Compound; Space group; Case; Method; Remark; Relative resistivity change in a transverse magnetic field (orbital effect, averaged over three axes, B times mean free path of 100 T nm) [%]; Relative resistivity change in a transverse magnetic field (orbital effect, averaged over three axes, B times mean free path of 1000 T nm) [%]; Ordinary (orbital) longitudinal magnetoresistance averaged over three axes at a field–mean-free-path product of 100 T nm [%]; Ordinary (orbital) longitudinal magnetoresistance averaged over three axes at a field–mean-free-path product of 1000 T nm [%]
La₇Ni₃; P6₃mc; at the r2SCAN equilibrium geometry; LAK + Boltzmann transport with a constant mean free path; not checked against measurements; 5.8; 120; 2.9; 37
LuAlB₄; Cmmm; r2SCAN cell and atomic positions, with b > a > c; PBEsol + Boltzmann transport with a constant mean free path; not checked against measurements; 3.6; 62; 2.0; 26
Li₇Ge₂; Cmmm; r2SCAN cell and atomic positions, with b > a > c; PBEsol + Boltzmann transport with a constant mean free path; not checked against measurements; 1.2; 45; 0.47; 22
zirconium tin carbide MAX phase; -; at the r2SCAN equilibrium geometry; r2SCAN + Boltzmann transport with a constant mean free path; not checked against measurements; 0.74; 25; 0.32; 7.5
NbOsTe₄; Pmn2₁; r²SCAN geometry, a < b < c setting; PBEsol + Boltzmann transport with a constant mean free path; "not checked against measurements; without dispersion, so weakly bound layers or chains may lie too far apart"; 2.5; 89; 0.58; 10
FeSi-type AuBe; -; at the r2SCAN equilibrium geometry; HSE06 + Boltzmann transport with a constant mean free path; not checked against measurements; 1.9; 62; 0.90; 23
Hf₆PtAl₂; P6̄2m; at the r2SCAN equilibrium geometry; LAK + Boltzmann transport with a constant mean free path; not checked against measurements; 0.94; 33; 0.60; 21
La₂Pd₂In; P4/mbm; at the r2SCAN equilibrium geometry; PBEsol + Boltzmann transport with a constant mean free path; not checked against measurements; 3.9; 78; 1.8; 28
MgAl₂Si₂; P3̄m1; at the r2SCAN equilibrium geometry; LAK + Boltzmann transport with a constant mean free path; not checked against measurements; 4.2; 130; 1.2; 10
LaIrSi; P2₁3; at the r2SCAN equilibrium geometry; PBEsol + Boltzmann transport with a constant mean free path; not checked against measurements; 0.91; 40; 0.39; 9.3
L21 ScPd₂Ga; -; at the r2SCAN equilibrium geometry; r2SCAN + Boltzmann transport with a constant mean free path; "not checked against measurements; the lattice has imaginary phonons at 295 K in one or more functionals"; 0.92; 27; 0.31; 8.1
elemental gallium; Cmcm; DFT-r2SCAN optimised structure, a_0 < c_0 < b_0; LAK + Boltzmann transport with a constant mean free path; "not checked against measurements; the lattice has imaginary phonons at 295 K in one or more functionals"; 0.78; 24; 0.32; 9.2
Zr₂PdSb₃; P4̄m2; at the r2SCAN equilibrium geometry; r2SCAN + Boltzmann transport with a constant mean free path; not checked against measurements; 3.2; 87; 1.3; 12
Rh2B; Pnma; r2SCAN structure, axes b < a < c; LAK + Boltzmann transport with a constant mean free path; not checked against measurements; 2.6; 53; 1.2; 18
Ti₃AuH₃; Pm3̄n; at the r2SCAN equilibrium geometry; LAK + Boltzmann transport with a constant mean free path; not checked against measurements; 1.3; 37; 0.26; 2.8
WC-type niobium(III) nitride; -; at the r2SCAN equilibrium geometry; HSE06 + Boltzmann transport with a constant mean free path; "not checked against measurements; its Fermi surface is small, so slight doping could change this greatly"; 1.6; 130; 0.024; 0.52
4H hexagonal metallic silver; -; at the r2SCAN equilibrium geometry; LAK + Boltzmann transport with a constant mean free path; not checked against measurements; 0.51; 8.7; 0.048; 1.1
TaIrSi; Pnma; r2SCAN cell and atomic positions, with c > a > b; LAK + Boltzmann transport with a constant mean free path; not checked against measurements; 1.9; 68; 0.88; 19
YMoC₂; Pnma; r2SCAN cell and atomic positions, with c > a > b; r2SCAN + SOC + Boltzmann transport with a constant mean free path; not checked against measurements; 3.4; 88; 0.84; 15
parkerite-type Rh₃Bi₂S₂; -; r2SCAN-optimized geometry, lattice parameters a > b > c; PBEsol + Boltzmann transport with a constant mean free path; not checked against measurements; 1.2; 43; 0.46; 13
Ca₃Ag₂Al₇; R3̄m; at the r2SCAN equilibrium geometry; HSE06 + Boltzmann transport with a constant mean free path; not checked against measurements; 2.9; 57; 1.2; 20
ZrPtGa; P6̄2m; at the r2SCAN equilibrium geometry; HSE06 + Boltzmann transport with a constant mean free path; not checked against measurements; 1.2; 49; 0.92; 28
Ba₃Sn₅; Cmcm; r2SCAN cell and atomic positions, with c > a > b; HSE06 + Boltzmann transport with a constant mean free path; not checked against measurements; 2.8; 76; 1.5; 27
Ba2Cu3P4; Ibam; r2SCAN structure, axes c < a < b; HSE06 + Boltzmann transport with a constant mean free path; not checked against measurements; 1.1; 25; 0.24; 6.8
B2 CaTl; -; at the r2SCAN equilibrium geometry; r2SCAN + SOC + Boltzmann transport with a constant mean free path; not checked against measurements; 0.72; 25; 0.11; 1.9
NbSn₂; Fddd; r²SCAN geometry, a < b < c setting; LAK + Boltzmann transport with a constant mean free path; not checked against measurements; 4.5; 97; 1.7; 25
La₄As₃; I4̄3d; at the r2SCAN equilibrium geometry; r2SCAN + Boltzmann transport with a constant mean free path; "not checked against measurements; without dispersion, so weakly bound layers or chains may lie too far apart"; 2.5; 69; 1.5; 15
Zr5Sb3Se; P63/mcm; r2SCAN structure; LAK + Boltzmann transport with a constant mean free path; not checked against measurements; 5.0; 93; 2.7; 33
Pd₅Bi₂; C2/m; r2SCAN-relaxed structure, b < c < a; r2SCAN + Boltzmann transport with a constant mean free path; not checked against measurements; 3.9; 75; 2.3; 33
CsRh₂As₂; I4/mmm; at the r2SCAN equilibrium geometry; HSE06 + Boltzmann transport with a constant mean free path; not checked against measurements; 1.0; 35; 0.17; 9.2
Lu₈Te; P6̄2m; at the r2SCAN equilibrium geometry; r2SCAN + Boltzmann transport with a constant mean free path; not checked against measurements; 1.9; 58; 0.78; 20
TaNiGe; Pnma; r2SCAN cell and atomic positions, with c > a > b; HSE06 + Boltzmann transport with a constant mean free path; not checked against measurements; 1.5; 37; 0.86; 21